Mg2Ge(111) [Fm-3m]/Si(110) [Fd-3m] junction, fit 3 by r2SCAN+rVV10 → work of separation 1.06 J/m^2, minimum atom–atom distance between film and substrate 2.56 Å, interface dipole -2.14 eV
tetragonal Zr2MoIn (P4/mmm) by the RPA on formation and cohesion (on r2SCAN's orbitals) (remark: from hcp Zr and fcc In) → formation energy from exact exchange plus RPA correlation (EXX+RPA) -0.25 eV atom⁻¹
NbIr3(110) [Pm-3m]/Sb(0001) [R-3m] junction by r2SCAN+rVV10 → work of separation 3.27 J/m^2, minimum atom–atom distance between film and substrate 2.68 Å, contact potential across the interface 0.450 eV
Gd2BiO2(101) [I4/mmm]/CaZn2As2(0001) [P-3m1] Schottky contact by r2SCAN+rVV10 with HSE06 band edges (remark: this method failed a lab check: a barrier's change between two metals on one substrate; 4f levels left out) → Schottky barrier height for electrons 0.811 eV, Schottky barrier height for holes 0.402 eV
P63mc AlN(10-10) on P42/mnm SnO2(110), fit 3 by r2SCAN+rVV10 with HSE06 band edges → valence band offset ΔEv (positive if lower in SnO2) 1.03 eV, conduction band offset ΔEc (positive if lower in SnO2) 3.82 eV
Au(100) [Fm-3m]/PdS(001) [P42/m] junction by r2SCAN+rVV10 (remark: this method failed a lab check: work of separation) → work of separation 1.59 J/m^2
Im-3m V(100) on I41/amd Mg2NF(001) by r2SCAN+rVV10 → minimum atom–atom distance between film and substrate 1.99 Å, interface dipole 2.25 eV
orthorhombic TiTe5 (Cmcm) by r2SCAN+rVV10 → formation enthalpy -0.41 eV atom⁻¹